Calculated properties

Within PET-MAD-S 1.6 (machine-learned potential), LuLi (Pm-3m) is found to have a polycrystalline longitudinal sound velocity of 3.456 km/s, a polycrystalline shear wave velocity of 1.803 km/s and a θD from the mean sound velocity of 212.9 K. β-Sn (I41/amd) (+4.5% biaxial strain in the (001) plane) was studied in GFN1-xTB (tight binding), where its wavenumber of the lowest-lying optical phonon at the Brillouin zone centre (negative if imaginary) equals -48.65 1/cm.